silicon (Si), Sn–N defect pair (Sn$_{\mathrm{Si}}$–N$_{\mathrm{i}}$), charge 0, spin 1/2, about Cs symmetry, nucleus: Si with 1 N at 1.73 Å and 3 Si at 2.29 to 2.65 Å, with the most spin by DD-PBE0 on HSE06 geometries (remark: sensitive to the k-mesh) => net spin on the atom (in its Voronoi cell) 0.321 electrons